r2SCAN predicts that the 36 In atoms in amorphous InGaO_x (In/Ga = 1/1) (quenched structure 6, no defects) (remark: not checked against measurements; a learned potential made the glass) has a one-sigma scatter of initial-state 1s BE shifts among In atoms of 0.28 eV, a lowest initial-state In 1s BE shift relative to the site average of -0.67 eV and a maximum initial-state In 1s binding-energy shift relative to the mean over these atoms of 0.57 eV.